Task: estimate the r²SCAN+rVV10 result for the reaction Ti(NMe2)4 → Ti(NMe2)3* + NMe2* (Ti(NMe2)4 = tetrakis(dimethylamido)titanium) on disordered RuO2 layer on Ru(0001), with 3.8 OH per nm² (a model of ruthenium's native oxide) (1.57 nm² cell) (remark: not checked against measurements; one patch of a glass that a learned potential made; other bonds change too).
Answer: ΔE, separated reactants → adsorbed products, annealed surface -2.72 eV

Q: What does optB88-vdW//r²SCAN+rVV10 give for MoCl5 adsorbed on a full inhibitor layer of methanesulfonic acid (bound by MeSO3H → CH3SO3* + ½ H2; 5.6 per nm²) on clean TiN (100) facet (1.78 nm² supercell) (remark: not checked against measurements; the adsorbed precursor is ionized, so this holds only at about one per cell)?
A: The E_ads of the molecule (negative = bound) is -1.03 eV.

Task: estimate the transition-state theory on HSE06-D3(BJ)//r²SCAN+rVV10 result for the reaction O-H* + Ru(dmbd)(CO)3 → O-Ru(CO)3(dmbd·H)* (Ru(dmbd)(CO)3 = tricarbonyl(2,3-dimethylbutadiene)ruthenium) on Si(100)(2×1) saturated with one OH/H pair per dimer (all OH on one side of the row) (in-plane cell area 1.18 nm², pressure of the gas 10 Pa) (remark: r2SCAN+rVV10 missed its lab check on sticking probabilities; the product can fall back, so it assumes a further step that takes 1 s; the saddle may be that of another motion).
Answer: log10 of the site-normalised net rate (s⁻¹) at 150 °C, parallel reactions not considered -12.0, log10 of the site-normalised net rate (s⁻¹) at 250 °C, parallel reactions not considered -12.7, log10 of the site-normalised net rate (s⁻¹) at 350 °C, parallel reactions not considered -13.1 and log10 of the site-normalised net rate (s⁻¹) at 450 °C, parallel reactions not considered -13.4

Task: estimate the transition-state theory on ωB97M-V//r²SCAN+rVV10 result for the reaction O-H* + HfCl4 → O-HfCl3* + HCl at a full inhibitor layer of octylphosphonic acid (bound by OctPO3H2 + OH* → PC8H18O3* + H2O; 4.1 per nm²), less one molecule per cell, on non-crystalline SiO2 with 4.1 surface OH groups per square nanometer (in-plane cell area 1.45 nm², pressure of the gas 10 Pa) (remark: not checked against measurements; from a constrained structure, not a true saddle; one patch of a glass that a learned potential made; the reference layer relaxed to a lower form; the slab has a lower form; the top may be a constrained point on the way into the layer; with estimated vibrations).
Answer: log10(k/s⁻¹) from the adsorbed state at 250 °C 8.3

Task: estimate the transition-state theory on r²SCAN+rVV10 result for the reaction Ru(tmm)(CO)3 → Ru(tmm)(CO)2* + CO* (Ru(tmm)(CO)3 = tricarbonyl(trimethylenemethane)ruthenium) at a full inhibitor layer of butylphosphonic acid (bound by BuPO3H2 → PC4H10O3* + ½ H2; 4.8 per nm²) on bare Pt(111) (1.67 nm² cell, gas at 10 Pa) (remark: not checked against measurements; from a constrained structure, not a true saddle; the final products' energy is unknown; the inhibitors move aside, over an unknown barrier; with estimated vibrations).
Answer: log10 of the site-normalised net rate (s⁻¹) at 150 °C, parallel reactions not considered -30.7, log10 of the site-normalised net rate (s⁻¹) at 250 °C, parallel reactions not considered -25.2 and log10 of the site-normalised net rate (s⁻¹) at 350 °C, parallel reactions not considered -21.5

Task: estimate the transition-state theory on rev-vdW-DF2//r²SCAN+rVV10 result for the reaction O-[C6H12BO2]* + HfCl4 → O-HfCl3* + [C6H12BO2]Cl at a full inhibitor layer of pinacolborane (bound by HBpin + H* → BC6H12O2* + H2; 3.3 per nm²), less one molecule per cell, on non-crystalline HfO2 with 6.7 surface OH groups per square nanometer (in-plane cell area 1.19 nm², pressure of the gas 10 Pa) (remark: not checked against measurements; one patch of a glass that a learned potential made; with estimated vibrations).
Answer: log10(k/s⁻¹) from the adsorbed state at 250 °C 0.2

Q: What does r²SCAN+rVV10 give for the reaction HfCp2Me2 → HfC11H13* + CH3* (HfCp2Me2 = bis(cyclopentadienyl)dimethylhafnium) at a full inhibitor layer of pyridine (bound by pyridine → C5H4N* + ½ H2; 4.7 per nm²) on bare (111) face of copper (1.48 nm² supercell) (remark: not checked against measurements; a structure isn't fully relaxed; a surface atom is drawn up, over an unknown barrier; from a constrained structure, not a true saddle; the inhibitors move aside, over an unknown barrier)?
A: The transition-state energy relative to the separated reactants is 4.57 eV, the transition-state energy relative to the adsorbed state is 5.19 eV and the inhibitor-induced shift in transition-state energy (inhibited minus uninhibited surface, each at its best site) is 4.90 eV.

Q: What does transition-state theory on rev-vdW-DF2//r²SCAN+rVV10 give for tricarbonyl(trimethylenemethane)ruthenium adsorbed on a full inhibitor layer of (tert-butyl)(dimethylamino)dimethylsilane (bound by SiMe2(tBu)(NMe2) → SiC8H20N* + ½ H2; 1.9 per nm²) on bare (0001) face of ruthenium (in-plane cell area 1.57 nm², pressure of the gas 10 Pa) (remark: not checked against measurements; it binds more strongly between the inhibitors; with estimated vibrations)?
A: The log10(θ) at adsorption-desorption equilibrium for the intact molecule, 250 °C, reactions ignored is -9.3.